DFT results

Within GFN1-xTB (tight binding), trigonal Nb$_{3}$MoS$_{7}$Se [P3m1] is found to have a density of states within about 0.4 eV of the Fermi energy of 0.742 states/eV per atom.

Sn4PtTe10 [P-3m1] (at 4 GPa) was studied in r²SCAN, where its density of states within about 0.4 eV of the Fermi energy equals 0.448 states/eV per atom.

Within LDA, monoclinic Hf$_{2}$ZrSnTe$_{8}$ [P2/m] is found to have a density of states within about 0.4 eV of the Fermi energy of 0.382 states/eV per atom.

Within revPBE, rhombohedral W$_{3}$Ru$_{8}$Al [R3m] is found to have a density of states within about 0.4 eV of the Fermi energy of 1.167 states/eV per atom.

Within LDA, VS2 [Pbcn] is found to have a density of states within about 0.4 eV of the Fermi energy of 0.644 states/eV per atom.

Si8CGe7 [Amm2] (+1% uniaxial strain along [100]) was studied in r²SCAN, where its density of states within about 0.4 eV of the Fermi energy equals 0.051 states/eV per atom, its E$_{strained}$ − E$_{unstrained}$ equals 0.946 meV/atom and its uniaxial stress (tension positive) equals 1.571 GPa.

monoclinic PdNiSi$_{2}$ [Pm] was studied in r²SCAN, where its density of states within about 0.4 eV of the Fermi energy equals 0.269 states/eV per atom.

trigonal Si$_{6}$C$_{5}$Ge [P3m1] was studied in WC, where its density of states within about 0.4 eV of the Fermi energy equals 0.150 states/eV per atom.

Ba2TaSnO6 [P4/mmm] (+4.5% biaxial strain in the (001) plane, other dimensions held) was studied in GGA-PBEsol (remark: doubtful), where its density of states within about 0.4 eV of the Fermi energy equals 0.167 states/eV per atom and its E$_{strained}$ − E$_{unstrained}$ equals 53.39 meV/atom.

Within r2SCAN+rVV10, orthorhombic In$_{2}$NiAg$_{2}$Cu$_{7}$ [Pmm2] (cell parameters taken from Pt$_{2}$NiAg$_{2}$Cu$_{7}$) is found to have a density of states within about 0.4 eV of the Fermi energy of 0.346 states/eV per atom.

Within r²SCAN, monoclinic Ti$_{8}$Si$_{5}$Ge$_{3}$ [P2/m] (biaxially strained by +4.5% in the (001) plane) is found to have a density of states within about 0.4 eV of the Fermi energy of 0.528 states/eV per atom.

Within LDA, trigonal Ti$_{2}$Te$_{3}$ [P$\bar{3}$1c] (+1.6% strain along the [0001] axis, no transverse cell relaxation) is found to have a density of states within about 0.4 eV of the Fermi energy of 0.857 states/eV per atom.